First-principles data

| compound | space group | functional | result |
|---|---|---|---|
| Ca2Au3Ga4Ge | P-4m2 | r2SCAN | calcium electric field gradient (Vzz) 1.47 ×10²¹ V/m²; Ca quadrupolar asymmetry parameter ηQ 0.39; absolute value of eQV_zz/h at the calcium nucleus 1.45 MHz; highest-frequency Ca NQR line 0.307 MHz; germanium electric field gradient (Vzz) -9.95 ×10²¹ V/m²; Ge quadrupolar asymmetry parameter ηQ 0.00 |
| SrCu3S3 | R-3 | r2SCAN | strontium electric field gradient (Vzz) -3.45 ×10²¹ V/m²; Sr quadrupolar asymmetry parameter ηQ 0.00; absolute value of eQV_zz/h at the strontium nucleus 25.4 MHz; highest-frequency Sr NQR line 4.24 MHz; copper electric field gradient (Vzz) 1.29 ×10²¹ V/m²; Cu quadrupolar asymmetry parameter ηQ 0.30 |
| Rb2HfAs2S6 | P-3 | r2SCAN+rVV10 | sulfur electric field gradient (Vzz) 15.3 ×10²¹ V/m²; S quadrupolar asymmetry parameter ηQ 0.11; absolute value of eQV_zz/h at the sulfur nucleus 25.6 MHz; highest-frequency S NQR line 12.8 MHz |
| Ba6AsP2N | P2_1/c | r2SCAN+rVV10 | arsenic electric field gradient (Vzz) 6.37 ×10²¹ V/m²; As quadrupolar asymmetry parameter ηQ 0.19; absolute value of eQV_zz/h at the arsenic nucleus 47.9 MHz; highest-frequency As NQR line 24.1 MHz; phosphorus electric field gradient (Vzz) -1.87 ×10²¹ V/m²; P quadrupolar asymmetry parameter ηQ 0.43 |
| RaSr2Sb2 | P-3m1 | r2SCAN+rVV10 | radium electric field gradient (Vzz) 2.14 ×10²¹ V/m²; Ra quadrupolar asymmetry parameter ηQ 0.00; strontium electric field gradient (Vzz) 2.32 ×10²¹ V/m²; Sr quadrupolar asymmetry parameter ηQ 0.00; absolute value of eQV_zz/h at the strontium nucleus 17.1 MHz; highest-frequency Sr NQR line 2.85 MHz |
| C2H12Fe2N2O10P2 | P2_1/c | r2SCAN+U+rVV10 | carbon electric field gradient (Vzz) 3.34 ×10²¹ V/m²; C quadrupolar asymmetry parameter ηQ 0.39; phosphorus electric field gradient (Vzz) 2.73 ×10²¹ V/m²; P quadrupolar asymmetry parameter ηQ 0.97 |
| Nb2GaB | P63/mmc | r2SCAN | niobium electric field gradient (Vzz) 3.62 ×10²¹ V/m²; Nb quadrupolar asymmetry parameter ηQ 0.00; absolute value of eQV_zz/h at the niobium nucleus 28.0 MHz; highest-frequency Nb NQR line 4.67 MHz; gallium electric field gradient (Vzz) -13.6 ×10²¹ V/m²; Ga quadrupolar asymmetry parameter ηQ 0.00 |
| CoAuGe2 | R-3m | r2SCAN | cobalt electric field gradient (Vzz) -3.49 ×10²¹ V/m²; Co quadrupolar asymmetry parameter ηQ 0.00; absolute value of eQV_zz/h at the cobalt nucleus 35.4 MHz; highest-frequency Co NQR line 7.59 MHz; germanium electric field gradient (Vzz) -16.9 ×10²¹ V/m²; Ge quadrupolar asymmetry parameter ηQ 0.00 |
| LaNiRhSbP | P4/nmm | r2SCAN | lanthanum electric field gradient (Vzz) 3.76 ×10²¹ V/m²; La quadrupolar asymmetry parameter ηQ 0.00; absolute value of eQV_zz/h at the lanthanum nucleus 18.7 MHz; highest-frequency La NQR line 4.01 MHz; nickel electric field gradient (Vzz) -1.35 ×10²¹ V/m²; Ni quadrupolar asymmetry parameter ηQ 0.00 |
| K2CuP2O7 | P-42_1m | r2SCAN+U | potassium electric field gradient (Vzz) -1.91 ×10²¹ V/m²; K quadrupolar asymmetry parameter ηQ 0.68; absolute value of eQV_zz/h at the potassium nucleus 2.79 MHz; highest-frequency K NQR line 1.50 MHz; copper electric field gradient (Vzz) -18.0 ×10²¹ V/m²; Cu quadrupolar asymmetry parameter ηQ 0.00 |
| La2Pt3Au4 | Fmmm | r2SCAN | lanthanum electric field gradient (Vzz) 8.78 ×10²¹ V/m²; La quadrupolar asymmetry parameter ηQ 0.14; absolute value of eQV_zz/h at the lanthanum nucleus 43.7 MHz; highest-frequency La NQR line 9.35 MHz |
| Sc3MnPd2 | Pmmm | r2SCAN | manganese electric field gradient (Vzz) -3.29 ×10²¹ V/m²; Mn quadrupolar asymmetry parameter ηQ 0.76; absolute value of eQV_zz/h at the manganese nucleus 26.3 MHz; highest-frequency Mn NQR line 7.23 MHz; palladium electric field gradient (Vzz) -3.00 ×10²¹ V/m²; Pd quadrupolar asymmetry parameter ηQ 0.16 |
| Rb2Ag(SCN)3 | P2_1/c | r2SCAN | silver electric field gradient (Vzz) -5.17 ×10²¹ V/m²; Ag quadrupolar asymmetry parameter ηQ 0.93 |
| BaY2Ge3O10 | P21/m | r2SCAN | barium electric field gradient (Vzz) 14.3 ×10²¹ V/m²; Ba quadrupolar asymmetry parameter ηQ 0.52; absolute value of eQV_zz/h at the barium nucleus 81.6 MHz; highest-frequency Ba NQR line 42.6 MHz; yttrium electric field gradient (Vzz) 7.40 ×10²¹ V/m²; Y quadrupolar asymmetry parameter ηQ 0.66 |
| CaZrI6 | C2/c | r2SCAN+rVV10 | calcium electric field gradient (Vzz) 0.21 ×10²¹ V/m²; Ca quadrupolar asymmetry parameter ηQ 0.83; absolute value of eQV_zz/h at the calcium nucleus 0.208 MHz; highest-frequency Ca NQR line 0.041 MHz; zirconium electric field gradient (Vzz) -0.91 ×10²¹ V/m²; Zr quadrupolar asymmetry parameter ηQ 0.56 |
| UCI | C2/m | r2SCAN+rVV10 | carbon electric field gradient (Vzz) -2.20 ×10²¹ V/m²; C quadrupolar asymmetry parameter ηQ 0.11; iodine electric field gradient (Vzz) 6.92 ×10²¹ V/m²; I quadrupolar asymmetry parameter ηQ 0.66; absolute value of eQV_zz/h at the iodine nucleus 115 MHz; highest-frequency I NQR line 32.2 MHz |